{"formula": "BaPb2F6", "sg": "Immm", "xc": "DFT-PBEsol", "elastic Debye temperature [K]": 238.1}